zinc blende gallium phosphide (space group No. 216), Si-Si pair (SiGa–SiGa), Cs-symmetric defect, net charge 0 / DFT-r2SCAN (remark: the structure may be metastable in r2SCAN) / mean distance from Si to 3 P neighbours for the defect's Si with the shorter distance to its nearest P, 64-site cell, one k-point: 2.260 angstrom / ⟨d(Si–P)⟩ over 3 neighbours for the defect's Si with the longer nearest P separation (64-site supercell, one k-point): 2.276 angstrom / total spin magnetic moment: 0 μ_B